Simulation summary

At the HSE level, a Co-on-B substitution (CoB) in boron nitride (BN) (F-43m, cubic) (charge -1, spin 3/2, about Td symmetry, nucleus: N with 4 B at 1.54 to 1.57 Å, 3.98 Å from the atom with the most spin, mean of 12 alike) shows a principal ¹⁴N hyperfine value (smallest in size) of 0.85 MHz, a principal ¹⁴N hyperfine value (middle in size) of 0.87 MHz, a principal ¹⁴N hyperfine value (largest in size) of 1.44 MHz and a core-polarization part of the isotropic ¹⁴N hyperfine coupling of -0.10 MHz.
At the HSE level, Cr on Al's site in wurtzite AlN (P63mc) (charge -2, spin 5/2, about C3v symmetry, nucleus: N with 4 Al at 1.88 to 1.90 Å, 3.22 Å from the atom with the most spin) shows a principal ¹⁴N hyperfine value (smallest in size) of 1.58 MHz, a principal ¹⁴N hyperfine value (middle in size) of 1.58 MHz, a principal ¹⁴N hyperfine value (largest in size) of 2.37 MHz and a core-polarization part of the isotropic ¹⁴N hyperfine coupling of -0.09 MHz.
According to HSE, a Li–Li defect pair (Li<sub>i</sub>–Li<sub>Ga</sub>) in gallium nitride (GaN) (charge +1, spin 1, about Cs symmetry, nucleus: N with 4 Ga at 1.93 to 1.95 Å, 2.98 Å from the atom with the most spin, mean of 2 alike) has a principal ¹⁴N hyperfine value (smallest in size) of 0.31 MHz, a principal ¹⁴N hyperfine value (middle in size) of 0.35 MHz, a principal ¹⁴N hyperfine value (largest in size) of 5.18 MHz and a core-polarization part of the isotropic ¹⁴N hyperfine coupling of -1.58 MHz.